First-principles data

crystal; space group; system; theory; result
rutile tin dioxide; P4₂/mnm, #136; +3.6% biaxial strain in the (001) plane; LAK; "total energy per atom referenced to zero strain 28.69 meV/atom; half-trace of the in-plane stress tensor (compression negative) 10.07 GPa"
rocksalt indium antimonide; -; +1% biaxial strain in the (001) plane; SevenNet-l3i5 (machine-learned potential); "total energy per atom referenced to zero strain 1.785 meV/atom; half-trace of the in-plane stress tensor (compression negative) 0.964 GPa"
monoclinic Y₂GeSiO₇; Cm, #8; +0.5% biaxial strain in the (010) plane; SevenNet-l3i5 (machine-learned potential); "total energy per atom referenced to zero strain 0.439 meV/atom; half-trace of the in-plane stress tensor (compression negative) 1.008 GPa"
Sr4PtO6; R-3c; +1% uniaxial strain along [1-100]; DFT-PBEsol; "total energy per atom referenced to zero strain 0.474 meV/atom; uniaxial stress (tension positive) 1.173 GPa"